First-principles data

Within DFT (PBEsol), BaMg2P2 (Fddd) is found to have an elastic Debye temperature of 272.2 K.
Within DFT (PBEsol), SrPtO3 (Cmcm) is found to have an elastic Debye temperature of 412.3 K.
Within DFT (PBEsol), ordered AlAs0.5Sb0.5 (P3m1) is found to have an elastic Debye temperature of 316.0 K.
Within PET-MAD-S 1.6 (machine-learned potential), In2GaAsPSb (Cm) is found to have an elastic Debye temperature of 258.2 K.
Within HISS, Ti2Ni2InBi (I-42d) is found to have an elastic Debye temperature of 360.5 K.
YLuVAsO8 (I-4m2) was studied in DFT (PBEsol), where its elastic Debye temperature equals 450.5 K.
Al2B4N5P (R3) was studied in DFT (PBEsol), where its elastic Debye temperature equals 1020 K.
TiSe (P-6m2) was studied in DFT (PBEsol), where its elastic Debye temperature equals 487.0 K.
MgZnGeS4 (I-4) was studied in DFT (PBEsol), where its elastic Debye temperature equals 317.5 K.
Within DFT (PBEsol), MgCd2Zn3S6 (P3m1) is found to have an elastic Debye temperature of 286.9 K.
Pt3Cu2Ge (Cmmm) was studied in r2SCAN meta-GGA, where its elastic Debye temperature equals 277.2 K.
Within DFT (PBEsol), Ba4PCl5 (Immm) is found to have an elastic Debye temperature of 192.6 K.